At the r2SCAN level, double perovskite ReCdBa₂O₆ shows a magnitude of ms(Re) with SOC of 0.42 μ_B and a total ms (with SOC) of 0.95 μB per formula unit.

According to r2SCAN, the Hf-Fe-Ga compound Hf₂FeGa [P4/mmm] has a magnitude of ms(Hf) with SOC of 0.21 μ_B and a magnitude of ms(Fe) with SOC of 1.84 μ_B.

At the r2SCAN level, Na2CmF6 [P-3] shows an absolute local spin moment on curium including SOC of 5.35 μ_B and a total ms (with SOC) of 5.79 μB per formula unit.

At the r²SCAN+rVV10 level, the Rb-Eu-Cd-Bi compound Rb₂EuCdBi₂ [P-4m2] shows a magnitude of ms(Eu) with SOC of 6.84 μ_B.